Calculated properties

compound, symmetry, system, experimental value, method, remark, electron affinity χ [eV]
HfZrO4, P21/c, "(001) surface, 10.7 Å film", -, HSE03, -, 2.6
GeSiO4(001) surface, P2_1/c, t_film = 9.4 Å, -, LAK, -, 4.1
CaMg2Sb2, P-3m1, "(10-11) surface, 7.1 Å film", -, r2SCAN, -, 3.7
alpha-Ga2O3, R-3c, "(0001) surface, 11.2 Å film", Ga2O3 (C2/m): electron affinity = 4 eV (approximate), LDA, -, 4.2
MgZnS2, R3m, "(11-20) surface, 7.8 Å film", -, HSE06@PBE, -, 3.1
SnGeN2(010) surface, Ima2, t_film = 3.9 Å, -, PBEsol, -, 4.1
rock-salt SnTe(110) surface, Fm-3m, t_film = 9.0 Å, "SnTe (cubic, Fm-3m): electron affinity = 4.5 eV (298 K)", PBE, -, 3.9
GaBSb2(11-20) surface, R3m, t_film = 4.0 Å, -, PBEsol, -, 4.2
Sn3S5Se, R3, "sheet, 1 layer", -, PBE, doubtful, 5.2
alpha-cristobalite GeO2(001) surface, -, t_film = 14.4 Å, -, PBEsol, -, 6.0
GaS, R-3m, "isolated sheet, thickness of 4 layers", -, HSE06, -, 3.6
PbSe, Cmcm, "isolated sheet, thickness of 2 layers", PbSe (Fm-3m): electron affinity = 4.2 eV, HSE06@PBE, -, 3.2
chalcopyrite AgGaSe2(110) surface, -, t_film = 8.6 Å, -, PBE, -, 4.4
Li5Cl3Br2(11-20) surface, R-3m, t_film = 5.4 Å, -, HSE06, -, 1.5
Bi2Te3, R-3m, "sheet, 3 layers", Bi2Te3 (R-3m): electron affinity = 5.2 eV, LDA, -, 4.8
KCNS, Pbcm, "(010) surface, 13.1 Å film", -, PBE, -, 1.8